According to r2SCAN+D3(BJ), HfSnS2Se2 (P3m1) (-1.5% uniaxial strain along [11-20]) has a lowest optical phonon at the zone centre (negative if imaginary) of 18.89 cm⁻¹.
At the PBE level, ordered In0.625Ga0.375N (P-4, #81) (+0.5% biaxial strain in the (001) plane) shows a lattice constant a of 4.897 Å, a lattice constant c of 9.600 Å, a density of 6.459 g/cm³, a mean distance to the nearest neighbour of 2.048 Å, a shortest distance from In to its first shell of neighbours of 2.166 Å and a longest distance from In to its first shell of neighbours of 2.192 Å.
According to PBEsol, ZnTi3 (Pm-3m, #221) has a volume of 15.5 Å³/atom.
At the LDA level, Al3Ni (R-3m, #166) shows a volume of 13.6 Å³/atom.
At the PET-MAD-S 1.6 (machine-learned potential) level, Ru3W2 (I4/mmm, #139) shows a lowest optical phonon at the zone centre (negative if imaginary) of 54.05 cm⁻¹.
At the MACE-MPA-0 (machine-learned potential) level, Zr2MoHfS8 (C2/m, #12) shows a shear modulus (Hill average) of 19.63 GPa, a Young's modulus (Hill average) of 49.75 GPa, a Poisson's ratio (Hill average) of 0.267, a longitudinal speed of sound in a polycrystal of 3.735 km/s, a transverse speed of sound in a polycrystal of 2.105 km/s and an elastic Debye temperature of 247.8 K.
According to PBE, MgMn4Ge (Pmc21) has a magnetic moment of 0.11 μB/atom.
According to r2SCAN, WPbSi2O8 (Pm) (remark: doubtful: it includes the strain energy of another functional's geometry) has a formation energy of -2.21 eV/atom.